Simulation summary

| formula | symmetry | theory | lowest optical phonon at the zone centre (negative if imaginary) [cm⁻¹] |
|---|---|---|---|
| Co₂Ni₂Cu | R3̄m, #166 | EAM (force field) | 77.84 |
| ordered W₀.₅Mo₀.₅Te₂ | Cm, #8 | SevenNet-0+D3(BJ) (machine-learned potential) | 45.52 |